cubic molybdenum (Im-3m) (under a constant hydrostatic pressure of 4 GPa, in shear on (112) along [-1-11], other stresses relaxed, stress and strain counted from the hydrostatic state) was studied in RPBE (remark: not checked against measurements), where its theoretical shear strength at the first true-stress peak equals 15.5 GPa and its engineering shear strain γ at the ideal shear strength equals 17.5 %. Within r2SCAN, an O atom (bonded to 1 Ga and 3 Zn; 3.48 Å from the defect) at an O vacancy (charge 0; the missing O was bonded to 4 Zn; nearest metals Zn at 1.5 Å, Zn at 1.6 Å, Zn at 2.3 Å, Zn at 2.4 Å and Zn at 3.6 Å) in amorphous Ga-Zn-O with Ga:Zn = 1:5 (remark: such values missed their lab check; a learned potential made the glass) is found to have a NQCC C_Q for ¹⁷O of 3.61 MHz and an EFG tensor asymmetry of 0.25.